First-principles data

crystal, symmetry, system, theory, remark, result
Ti₂Nb₂VN₅, I4mm, "ε_biax = +2% in the (100) plane, all other strains zero", DFT-PBEsol, doubtful, total energy per atom referenced to zero strain 15.56 meV atom⁻¹
CdF₂, -, "2D sheet, uniaxial strain of +1.6% parallel to the shortest primitive vector", DFT-PBE, -, total energy per atom referenced to zero strain 0.797 meV atom⁻¹; 2D uniaxial stress σ (positive in tension) 0.578 N/m